Crystal	Symmetry	Functional	Splitting of the top two valence bands [eV]
NaAlH3BP2O10	C2/c, No. 15	r2SCAN	0.00
LiTiON	Pmmn, No. 59	r2SCAN	0.23
SbAs	P2_13, No. 198	r²SCAN+rVV10	0.77
C3H12BN	P2_1/c, No. 14	r²SCAN+rVV10	0.00
VF5	P2_1, No. 4	r²SCAN+rVV10	0.00
SrLa4Al4TiO15	Pmma, No. 51	r2SCAN	0.00
TiMnRuSb	F-43m	r2SCAN	0.00
AgAsS	Pnma	r2SCAN	0.29
Ca4N2S	Cmcm, No. 63	r2SCAN	0.00
FeTeS	Pmn21	r2SCAN	0.29
Ba2CdBr6	P2_1/c, No. 14	r²SCAN+rVV10	0.00
Ba2ThBe2As4	C2/m, No. 12	r²SCAN+rVV10	0.42
Tl6SeS2	P31m, No. 157	r²SCAN+rVV10	0.00
C8H32N4O16P4	P-1, No. 2	r²SCAN+rVV10	0.00
ZrO(SeO4)	C2/c	r2SCAN	0.40
YBiO2S	P2_1/m, No. 11	r2SCAN	0.46